First-principles data

SevenNet-l3i5 (machine-learned potential) run on CeLaTe₆ (space group Amm2) (remark: doubtful: it includes the strain energy of another functional's geometry) finished: E_f = -1.02 eV per atom